{"compound": "Ba2InSb2F", "space_group": "#132", "system": "(211)-oriented surface", "method": "r²SCAN+rVV10", "surface energy σ [J/m^2]": 0.58}